bilayer of α-In2Se3-type Al2Te3 (fourfold side down) in AbBcA AcCbA stacking, site letters run upward through the stack, cations lowercase and anions uppercase
functional: r2SCAN+rVV10
remark: not checked against measurements; rough, as the gap is nearly or fully closed
stacking energy relative to AbBcA BaAcB: 84.08 meV per unit cell
interlayer separation measured between the facing planes of atoms: 4.313 Å
ΔV (top vacuum − bottom vacuum): -2515.0 mV